Computed values

With r²SCAN, we obtain for SnV$_6$O$_{12}$ [R-3, #148] a G-modulus of 66 GPa and a modulus of elasticity in tension of 179 GPa. With r²SCAN, we obtain for the (10-13) surface of VFe4Co [P3m1] a surface energy per unit area of 2.80 J/m2. With Boltzmann equation in the hybrid HSE06, we obtain for chalcopyrite LiInTe2 [I-42d] a wave-like tunneling fraction of κ$_L$ at 300 K from the Boltzmann transport equation with HSE06 of 1.18 %, a max/min LTC anisotropy at 300 K (DFT-HSE06 + BTE) of 1.42, a smallest principal value of the HSE06 BTE lattice thermal conductivity tensor at 300 K of 4.95 W/(m·K), an avg. phonon linewidth/frequency (300 K, BTE, HSE06) of 1.22 % and a κ$_l$,avg (HSE06, T = 300 K) of 5.64 W/(m·K). With r²SCAN, we obtain for Zn$_3$AlO$_4$ [I-42m, #121] a r2SCAN resistivity of a square wire of width 8 nm at 300 K, including any spin-orbit correction of 65.2 uOhm cm, a Drude relaxation time at 300 K (r2SCAN, with any spin-orbit correction) of 9.7 fs, a r2SCAN Ziman electron-phonon resistivity at 77 K, SOC-corrected where applicable of 4.07 uOhm cm, a r2SCAN plasma energy including any spin-orbit correction of 3.92 eV, a d ln ρ$_e$-ph/dT at T = 300 K (r2SCAN, SOC-corrected where applicable) of 0.407 % per K and a maximum-to-minimum directional resistivity ratio from r2SCAN with any spin-orbit coupling correction of 1.04. Calculations on Ca$_2$RhO$_3$ [Immm, #71] with r²SCAN yield a volume of 12.9 Å³/atom. Calculations on SrCoRuO$_5$ [C2/c, #15] with r2SCAN+U yield a highest magnetic moment on any atom of 2.75 μ_B, a magnetic polarization J of 0.11 T and an E(lowest non-FM order) − E(FM) of -209 meV per magnetic atom. Calculations on SrMg$_2$P$_2$ [P-3m1, #164] with HSE yield a computed bandgap of 2.10 eV. When BiVO4 (pucherite, Pbcn) is measured, the density is 6.57 g/cm³. Calculations on BiVO$_4$ [Pnna, #52] with r2SCAN+rVV10 yield a ρ of 7.07 g/cm^3, an E$_{hull}$ (compound itself excluded from the hull) of 63 meV per atom and a cohesive energy of 5.26 eV atom⁻¹. Experimentally, CrVO4 (Cmcm) has an ordered moment of 2.1 μB (for Cr, 4.2 K). Calculations on CrVO$_4$ [C2/m, #12] with r2SCAN+U yield a highest magnetic moment on any atom of 2.32 μ_B, a magnetic polarization J of 0.51 T and an E(lowest non-FM order) − E(FM) of 4 meV per magnetic atom. Calculations on the (101) surface of D022 NbAl$_3$ with r²SCAN yield a surface energy per unit area of 2.10 J/m2. Calculations on In$_5$P$_3$S$_3$ [Pmm2, #25] with HSE yield a volume of 26.9 Å³/atom. With r²SCAN, we obtain for Zr3Be2B4 [P-62m] a net magnetic moment μ of 0.00 μB per atom.